Calculations on orthorhombic RhPtZnCd (Pmmm) (on the lattice of RhPtZnIn) with DFT-PBEsol yield a mean density of states in a window of roughly ±0.2 eV centred on EF of 0.430 states/eV per atom, a direction-averaged Drude plasma frequency of 5.590 eV and an orientation-averaged ρλ product of 11.12 10⁻¹⁶ Ω m².
With DFT-PBEsol, we obtain for tetragonal Ba₂FeO₂F₂ (I4/mmm) (on the lattice of Sr2FeO2F2) a mean density of states in a window of roughly ±0.2 eV centred on EF of 0.319 states/eV per atom, a degree of spin polarisation around EF of -69.94 % and a largest atomic spin magnetic moment of 2.633 μ_B.
With MGGAC, we obtain for monoclinic Al₂C₃ (C2/m) a mean density of states in a window of roughly ±0.2 eV centred on EF of 0.201 states/eV per atom.
Calculations on CV2 (P-3m1) (+3% uniaxial strain along [0001], other dimensions held) with HSE12 yield a mean density of states in a window of roughly ±0.2 eV centred on EF of 0.264 states/eV per atom, a mean Fermi velocity ⟨vF⟩ of 2.748 10⁵ m/s, a strain energy of 14.96 meV atom⁻¹ and a uniaxial tensile stress (negative in compression) of 13.62 GPa.
Calculations on tetragonal La₂CuGaSb (P4/mmm) with DFT-HSE06 yield a mean density of states in a window of roughly ±0.2 eV centred on EF of 0.515 states/eV per atom.
Calculations on cubic Nb₃Rh (Pm3̄n) (-2% biaxial strain in the (111) plane) with DFT-HSE06 yield a mean density of states in a window of roughly ±0.2 eV centred on EF of 0.409 states/eV per atom, a strain energy of 14.02 meV atom⁻¹ and a mean in-plane stress (negative in compression) of -6.920 GPa.
Calculations on trigonal Zr₂S₂SeTe (P3m1) with LAK yield a mean density of states in a window of roughly ±0.2 eV centred on EF of 0.160 states/eV per atom.
Calculations on hexagonal W₂RuN (P6̄m2) with DFT (LDA) yield a mean density of states in a window of roughly ±0.2 eV centred on EF of 0.513 states/eV per atom and a mean Fermi velocity ⟨vF⟩ of 4.071 10⁵ m/s.
With AM05, we obtain for cubic W₃Ge (Pm3̄n) a mean density of states in a window of roughly ±0.2 eV centred on EF of 0.471 states/eV per atom.
Calculations on CaPtN (P42/mmc) (+4.5% biaxial strain in the (110) plane, other dimensions held) with r2SCAN+SOC yield a mean density of states in a window of roughly ±0.2 eV centred on EF of 0.319 states/eV per atom, a strain energy of 44.45 meV atom⁻¹ and a mean in-plane stress (negative in compression) of 8.538 GPa.
Calculations on Hf2SSeTe2 (Imm2) with DFT-PBEsol yield a mean density of states in a window of roughly ±0.2 eV centred on EF of 0.204 states/eV per atom, a Voigt–Reuss–Hill shear modulus of 18.48 GPa, a polycrystalline Young's modulus (Hill) of 47.99 GPa, a ν (Hill average) of 0.298, a polycrystalline P-wave velocity of 2.964 km s⁻¹ and a transverse elastic wave velocity in the polycrystal of 1.589 km s⁻¹.
Calculations on orthorhombic Ga₂NSb (Pmc2₁) (+2.4% uniaxial strain along [100], other dimensions held) with DFT-PBEsol yield a mean density of states in a window of roughly ±0.2 eV centred on EF of 0.209 states/eV per atom, a strain energy of 3.786 meV atom⁻¹ and a uniaxial tensile stress (negative in compression) of 2.696 GPa.